Computed values

| formula | symmetry | system | functional | remark | result |
|---|---|---|---|---|---|
| TeZn | #63 | electrons in the conduction band | r2SCAN+SOC | The undoped crystal's own electrons and holes change the coefficient by 10 μV/K or more up to 10²¹ per cm³ at 300 K, up to 10²¹ at 600 K and up to 10²¹ at 900 K, and the second set's often at heavier doping and lower temperature too. Those values, of which some even have their sign reversed, hang on the overlap, and on giving electrons and holes the same relaxation time. r2SCAN can close a real gap | S at carrier concentration 1e+18 cm⁻³ and T = 600 K 16 μV K⁻¹; S at carrier concentration 1e+19 cm⁻³ and T = 600 K 16 μV K⁻¹; S at carrier concentration 1e+20 cm⁻³ and T = 600 K 16 μV K⁻¹; S at carrier concentration 1e+21 cm⁻³ and T = 600 K 15 μV K⁻¹ |
| O4Pb3 | #135 | - | r²SCAN | - | electron Fröhlich coupling constant 1.53; electron polaron binding energy 65 meV; effective mass of the electron polaron 0.52 m_e; Frohlich coupling strength for holes 2.94; Eb (hole polaron) 127 meV; effective mass of the hole polaron 2.7 m_e |
| B2H4Li2O8 | #14 | - | r2SCAN+rVV10 | - | E_form -1.62 eV/atom |
| Ca2MgPd2 | #71 | - | r²SCAN | - | F_vib(50 K) 26 meV atom⁻¹; F_vib(100 K) 21 meV atom⁻¹; F_vib(200 K) -1 meV atom⁻¹; F_vib(298 K) -34 meV atom⁻¹; F_vib(600 K) -180 meV atom⁻¹; F_vib(1000 K) -433 meV atom⁻¹ |
| Au2In3PdSc3 | #189 | - | r²SCAN | - | rms vibrational amplitude of scandium along a single axis at T = 0 K 0.048 Å; rms vibrational amplitude of palladium along a single axis at T = 0 K 0.039 Å; rms vibrational amplitude of gold along a single axis at T = 0 K 0.035 Å; rms vibrational amplitude of indium along a single axis at T = 0 K 0.038 Å |
| CoO4Sc2 | #227 | - | r2SCAN+U | - | first moment of the normalized cobalt partial phonon density of states 190 cm-1; first moment of the normalized scandium partial phonon density of states 293 cm-1; first moment of the normalized oxygen partial phonon density of states 431 cm-1 |
| BaCrO4 | #14 | - | r²SCAN | - | Frohlich coupling strength for holes 7.02; mean polar LO phonon energy 35 meV |
| As2O5 | #92 | at 600 K | r²SCAN | - | κ-weighted median phonon group velocity for transport along the least conductive direction 2.1 km s⁻¹; median heat-carrier lifetime in the least thermally conductive direction 2.1 ps |
| FeNiSb2Zr2 | #122 | - | r²SCAN | - | F_vib(50 K) 34 meV atom⁻¹; F_vib(100 K) 31 meV atom⁻¹; F_vib(200 K) 15 meV atom⁻¹; F_vib(298 K) -11 meV atom⁻¹; F_vib(600 K) -136 meV atom⁻¹; F_vib(1000 K) -360 meV atom⁻¹ |
| β-AgGaO2 | - | at 300 K | r²SCAN | - | κL along a in a single 100 nm grain 0.71 W m⁻¹ K⁻¹; intragranular κ_lat along the b axis (grain size 100 nm) 0.98 W m⁻¹ K⁻¹; single-grain lattice thermal conductivity κl (c axis, 100 nm grain) 0.83 W m⁻¹ K⁻¹ |
| Cs2La2PaSe6 | C2/m | - | r2SCAN+rVV10 | without LO-TO splitting | highest optical phonon frequency at Γ 176 cm-1 |
| beta-AgAlO2 | - | - | r²SCAN | signs depend on the cell's orientation | linear electro-optic coefficient r33 5.28 pm/V; linear electro-optic coefficient r23 -2.16 pm/V; linear electro-optic coefficient r42 -1.50 pm/V; linear electro-optic coefficient r51 -0.92 pm/V; linear electro-optic coefficient r13 -0.49 pm/V |
| Sc3RhO6 | R-3 | at 300 K | r²SCAN | - | cutoff frequency for 50% of the phonon heat transport 83 cm-1; cutoff frequency for 90% of the phonon heat transport 191 cm-1 |
| Cl8Ga2Ni | #15 | - | r2SCAN+U+rVV10 | - | mean on-site force constant Φii of Ni 112 N/m; mean on-site force constant Φii of Ga 236 N/m; mean on-site force constant Φii of Cl 101 N/m |
| InS4Sc6 | #63 | - | r²SCAN | - | electron-phonon coupling parameter λep 0.38; relative contribution of the three lowest phonon branches to λ 16 %; superconducting critical temperature Tc 0.19 K; superconducting Tc from anisotropic theory 0.24 K; McMillan superconducting critical temperature 0.22 K; Allen–Dynes Tc 0.23 K |
| MgS2Zn | #160 | - | r²SCAN | - | electron Fröhlich coupling constant 0.707; electron polaron binding energy 33 meV; effective mass of the electron polaron 0.25 m_e; Frohlich coupling strength for holes 1.47; Eb (hole polaron) 69 meV; effective mass of the hole polaron 1.2 m_e |
| O2SScY | #99 | - | r²SCAN | - | total (electronic + ionic) dielectric constant 13.2 |
| O6ScTeY | #163 | at 300 K | r²SCAN | - | phonon frequency at 50% of cumulative κ_lat (grain size 100 nm) 88 cm-1; phonon frequency at 90% of cumulative κ_lat (grain size 100 nm) 228 cm-1 |
| Co3FeO16P4 | #6 | - | r2SCAN+U and HSE06 | - | total (electronic + ionic) dielectric constant 12.6 |
| Ag2SnTe4Zn | #82 | holes in the valence band | r2SCAN+SOC | The undoped crystal's own electrons and holes change the coefficient by 10 μV/K or more up to 10¹⁹ per cm³ at 600 K and up to 10¹⁹ at 900 K, and the second set's often at heavier doping and lower temperature too. Those values, of which some even have their sign reversed, hang on the gap, and on giving electrons and holes the same relaxation time. r2SCAN usually makes a gap too narrow. HSE06 gives these bands a gap of 0.69 eV | S at carrier concentration 1e+18 cm⁻³ and T = 300 K 397 μV K⁻¹; S at carrier concentration 1e+19 cm⁻³ and T = 300 K 224 μV K⁻¹; S at carrier concentration 1e+20 cm⁻³ and T = 300 K 95 μV K⁻¹; S at carrier concentration 1e+21 cm⁻³ and T = 300 K 32 μV K⁻¹ |
| Ag3VSe3S | R3m | at 300 K | r2SCAN+rVV10 | - | phonon frequency at 50% of cumulative κ_lat (grain size 100 nm) 22 cm-1; phonon frequency at 90% of cumulative κ_lat (grain size 100 nm) 54 cm-1 |
| Na5O6Os | #12 | - | r²SCAN | - | volume per atom 11.8 A^3/atom |
| AuO4Sb | #9 | at 600 K | r²SCAN | - | κL along a in a single 100 nm grain 2.7 W m⁻¹ K⁻¹; intragranular κ_lat along the b axis (grain size 100 nm) 2.3 W m⁻¹ K⁻¹; single-grain lattice thermal conductivity κl (c axis, 100 nm grain) 4.5 W m⁻¹ K⁻¹ |
| Ag2GaBS4 | I-4 | - | r²SCAN | - | temperature coefficient of the conduction band edge at 300 K (fixed lattice) -0.20 meV/K; conduction band edge shift due to zero-point motion in a fixed cell -48 meV; conduction band edge shift at 300 K (fixed lattice) -86 meV |